Simulation summary

Measurements on MgWO4 (P2/c) find a density of 6.89 g/cm³. Calculations on MgWO4 (F-43m) with r2SCAN yield a D_calc of 2.88 g cm⁻³, an energy relative to competing phases of 104 meV/atom and a cohesion energy of 6.06 eV per atom.